HSE06 hybrid DFT gives the aluminum–aluminum complex (Al_In–Al_In) in c-In2O3 (charge +1, spin 1/2, on the In site with 6 O at a mean 2.18 Å and the In site with 6 O at a mean 2.19 Å, about C1 symmetry, nucleus: In with 6 O at 2.13 to 2.25 Å, 3.88 Å from the atom with the most spin) (remark: the isotropic part lacks core polarization) an A_iso(¹¹⁵In) of -50.5 MHz and an anisotropic ¹¹⁵In hyperfine interaction constant b (A∥ = a + 2b) of 1.78 MHz.